DFT results

Calculations on HgC4N3H5Cl2(001) [P2_1/m] (top layer H, then C and 2 H, from the bulk band edges) with r²SCAN+rVV10 yield an EA of 3.00 eV.